DFT results

According to r2SCAN+rVV10, a slab model of the tetragonal Hf0.5Zr0.5O2 (112) surface (P42/nmc, free-standing, 8 cation layers) (orientation given in the axes of a 3.6 × 3.6 × 5.2 Å cell, Hf planes alternating with Zr planes, 4 H2O per surface, in-plane cell area 37 Å²) (remark: not checked against measurements; it may have no barrier to the lower form; only metastable) has a d_1,2 (cation layers numbered from the surface, mean of both surfaces) of 1.827 Å, a d_2,3 (cation layers numbered from the surface, mean of both surfaces) of 1.820 Å, a d_3,4 (cation layers numbered from the surface, mean of both surfaces) of 1.831 Å and a d_4,5 (cation layers numbered from the surface, mean of both surfaces) of 1.807 Å. According to r2SCAN-D4/SMD//B3LYP-D4, the aqueous oxidation of the Ge-Si bond of Ge(OSiH3)3-SiH3 (a cluster model of SiGe under its native oxide) by HO2⁻ (3 further explicit waters, etchant at 1 mol/L, multistep oxidation) (remark: this method missed its lab check; the vibrations don't confirm a saddle) has a Gibbs free energy of the first transition state (Ge-O bond formation) relative to the separated reactants at 25 °C of 21.3 kJ mol⁻¹.